Simulation summary

At the HSE level, a (110)-oriented surface of diaspore (HAlO₂) in Pnma (film thickness 4.1 Å) shows a calculated bandgap of 5.62 eV. According to PBE0@PBE, 3R-MoS₂ has a calculated bandgap of 1.93 eV. At the GGA-PBE level, a slab model of the (001) surface of TiAl₂ (thickness ≈ 12 Å) shows a calculated bandgap of 0.00 eV. At the B3LYP level, BaSrHfTiO₆ in F4̄3m shows a calculated bandgap of 4.29 eV.